Computed values

At the r2SCAN level, a neutral S vacancy defect (VS) in Au2BaS2 (I41/amd) shows a change of the net moment by a vacancy of 0.00 μB.
At the r2SCAN level, a neutral S vacancy in Li2Mo3S4 (P1) shows a change of the net moment by a vacancy of 0.00 μB.
At the r2SCAN+rVV10 level, a neutral Se vacancy defect (VSe) in Bi2Pb5Se8 (P-3m1) shows a change of the net moment by a vacancy of 0.00 μB.
According to r2SCAN+U, a neutral Mn vacancy in MnSn2O6 (P42/mnm) has a change of the net moment by a vacancy of -3 μB.
At the r2SCAN level, a neutral Cd vacancy defect (VCd) in AlCd2CuTe4 (I-42m) shows a change of the net moment by a vacancy of 0.00 μB.
According to r2SCAN, a neutral Pt vacancy defect (VPt) in AlPtLi2 (F-43m) has a change of the net moment by a vacancy of 0.00 μB.
At the r2SCAN+rVV10 level, a neutral Ag vacancy defect (VAg) in CdAg2GeTe2S2 (C2) shows a change of the net moment by a vacancy of 0.00 μB.
At the r2SCAN level, a neutral N vacancy defect (VN) in Ti8C4N3 (C2/m) shows a change of the net moment by a vacancy of 0.00 μB.
At the r2SCAN+rVV10 level, a neutral Se vacancy defect (VSe) in BiRb3Se3 (P213) shows a change of the net moment by a vacancy of 0.00 μB.
At the r2SCAN level, a neutral C vacancy defect (VC) in NbZr2C3 (P-3m1) shows a change of the net moment by a vacancy of 0.00 μB.
According to r2SCAN+rVV10, a neutral Te vacancy defect (VTe) in Bi2Ca3Te6 (R-3m) has a change of the net moment by a vacancy of 0.00 μB.
At the r2SCAN level, a neutral N vacancy in UZr4N5 (I4/m) shows a change of the net moment by a vacancy of 0.48 μB.
According to r2SCAN, a neutral N vacancy defect (VN) in Ti4MgN5 (R-3m) has a change of the net moment by a vacancy of 0.00 μB.
At the r2SCAN level, a neutral Ag vacancy defect (VAg) in GaAg6Mg3 (P21/m) shows a change of the net moment by a vacancy of 0.00 μB.
According to r2SCAN, a neutral Ba vacancy in Ba2W2N5 (C2/m) has a change of the net moment by a vacancy of 0.00 μB.
According to r2SCAN, a neutral Al vacancy defect (VAl) in AlHf4C3 (P63/mmc) has a change of the net moment by a vacancy of 0.00 μB.
According to r2SCAN, a neutral Mn vacancy defect (VMn) in Al2Mn3Ge (Cmmm) has a change of the net moment by a vacancy of 3.32 μB.
At the r2SCAN level, a neutral O vacancy defect (VO) in GaLa3O6 (Cmc21) shows a change of the net moment by a vacancy of 0.00 μB.
At the r2SCAN level, a neutral Mg vacancy defect (VMg) in Zn2MgTe3 (Cc) shows a change of the net moment by a vacancy of 1.05 μB.
At the r2SCAN level, a neutral Co vacancy defect (VCo) in Ga3Co8Fe4Si (R-3m) shows a change of the net moment by a vacancy of -1.57 μB.
According to r2SCAN, a neutral N vacancy defect (VN) in Sr3Ge2N2 (P21/m) has a change of the net moment by a vacancy of 0.00 μB.
At the r2SCAN+rVV10 level, a neutral Ge vacancy defect (VGe) in GeSbTe2Se (Cmc21) shows a change of the net moment by a vacancy of 0.00 μB.
According to r2SCAN+U, a neutral Te vacancy defect (VTe) in trirutile Fe2TeO6 has a change of the net moment by a vacancy of 2 μB.
At the r2SCAN level, a neutral vanadium vacancy defect (Va_{V}) in VInO4-III shows a change of the net moment by a vacancy of 1 μB.